Computed values

| Compound | Space group | Theory | Frequency of the highest optical mode at q = 0 neglecting LO–TO splitting [cm^-1] |
|---|---|---|---|
| hexagonal MnRu$_{3}$ | P6$_{3}$/mmc | DFT-r2SCAN | 237 |
| Cr6PdGa4 | P4/mmm | DFT-r2SCAN | 272 |
| tetragonal Co$_{3}$Ni | I4/mmm | DFT-r2SCAN | 265 |